DFT results

formula, case, functional, remark, "generalized coordinate change ΔQ, charge states 0/-1 [amu^½ Å]", largest atomic displacement between the 0 and -1 charge states [Å]
4H-SiC, "Co interstitial (Coᵢ), overall spin moment 1 μB when the defect charge is 0, 0 μB when it is -1", DFT-HSE06, one charge is never the lowest (negative U), 0.78, 0.05